Calculated properties

| Crystal | Case | Method | Remark | Bond strength (BDE, 0 K) [eV] |
|---|---|---|---|---|
| gas-phase dissociation EtCHO → CH2CH2CHO + H | parent molecule: propanal | ωB97M-V//ωB97X-D3(BJ) | not checked against measurements | 4.30 |